compound  case  theory  remark  result
H-terminated Si(001)-(2×1) under +3.0% in-plane strain  neutral S atom on Si's site, 2.51 nm² simulation cell  rev-vdW-DF2//r²SCAN+rVV10  r2SCAN+rVV10 missed its lab check; includes a rearrangement of the surface; may include the trapping of the dopant's carrier  E_seg(9→2), negative = favourable -0.24 eV; segregation energy from the ninth to the third atomic layer (between the dimer rows), negative if favourable 0.17 eV; energy change on moving the atom from the ninth to the fourth layer, between dimer rows 0.21 eV
Cl-terminated Ge(001)-(2×1)  neutral Se atom on Ge's site, 1.28 nm² simulation cell  RPBE//r²SCAN+rVV10  r2SCAN+rVV10 missed its lab check  E_seg(9→2), negative = favourable -0.41 eV; segregation energy from the ninth to the third atomic layer (between the dimer rows), negative if favourable -0.17 eV; energy change on moving the atom from the ninth to the fourth layer, between dimer rows -0.23 eV; fourth-layer segregation energy under a dimer row, referenced to the ninth layer, negative if favourable 0.01 eV; E_seg, 9th → 6th layer (negative if favorable) -0.03 eV; segregation energy from the ninth atomic layer to the top atomic layer, with that site's Cl released to the gas as ½ Cl2, negative if favourable -0.18 eV
clean Si(001)-(2×1) capped with a single atomic layer of As  neutral Te atom on Si's site, 2.36 nm² simulation cell  HSE06-D3(BJ)//r²SCAN+rVV10  r2SCAN+rVV10 missed its lab check  E_seg(9→2), negative = favourable -0.89 eV; segregation energy from the ninth to the third atomic layer (between the dimer rows), negative if favourable -0.06 eV; E_seg, 9th → 6th layer (negative if favorable) -0.02 eV
clean Si(001)-2×1, with its top layer of Ge  neutral Sb atom on Si's site, 2.36 nm² cell  rev-vdW-DF2//r²SCAN+rVV10  r2SCAN+rVV10 missed its lab check; may include the trapping of the dopant's carrier; the reference's carrier lies at the surface, so it depends on that one's depth  E_seg(9→2), negative = favourable -0.70 eV
bare Ge(001)-(2×1) surface, biaxial strain −3.0%  neutral B atom on Ge's site, 1.20 nm² simulation cell  RPBE//r²SCAN+rVV10  r2SCAN+rVV10 missed its lab check; includes a rearrangement of the surface  E_seg(9→2), negative = favourable 0.03 eV
clean Si(001)-(2×1) capped with a single atomic layer of Ge  neutral S atom on Si's site, 2.36 nm² simulation cell  RPBE//r²SCAN+rVV10  r2SCAN+rVV10 missed its lab check; may include the trapping of the dopant's carrier  E_seg(9→2), negative = favourable -1.52 eV; segregation energy from the ninth to the third atomic layer (between the dimer rows), negative if favourable -0.34 eV; energy of the atom in the third layer under a dimer row relative to the ninth layer -0.95 eV; energy change on moving the atom from the ninth to the fourth layer, between dimer rows -0.24 eV